DFT results

- Sc<sub>4</sub>GeS<sub>2</sub> (Cmcm): r²SCAN calculated E<sub>g</sub> 0.00 eV
- SrGe<sub>0.5</sub>Mo<sub>0.5</sub>O<sub>3</sub> (P4/mmm), random alloy: HSE06 calculated E<sub>g</sub> 1.27 eV